ScAgZn2 in Fm-3m, (110) surface, 18.0 Å film; PBEsol; density of states within about 0.2 eV of the Fermi level: 0.394 states/eV per atom
chalcopyrite CdSnAs2 in I-42d, Mo_Sn center, 1 in 8; PET-OMat-S (machine-learned potential); substitution energy: 1.7 eV
CrAu8Ag2 in P-1, (001) surface, 22.7 Å film; PBEsol (remark: not the ground state); work function: 4.9 eV
Ga2 La5 in Ibam; HSE06; calculated band gap: 0.0 eV
Mg1 Pt1 Sc1 in Pnma, (001) surface, 16.5 Å film; r2SCAN+SOC; surface energy: 1.3 J/m²
Ga7 Hf1 in Fm-3m, Pb_Ga center (next to 12 Ga), 1 in 28; PBEsol; density of states within about 0.4 eV of the Fermi level: 0.467 states/eV per atom
Pt2 S2 Se4 Ta1 in Cm, neutral V_Pt center (next to 1 S and 5 Se), 27-atom cell; LDA; density of states within about 0.4 eV of the Fermi level: 0.357 states/eV per atom
ordered AgTe0.5SSe0.5 in Cmc21; HISS; calculated band gap: 2.4 eV